Formula	Space group	System	Functional	Density of states N(E) averaged over approximately EF ± 0.4 eV [states/eV per atom]
Ti₄Ni₄GeSi₃	No. 6	under uniaxial strain of +1% in the [100] direction	DFT (r2SCAN)	0.469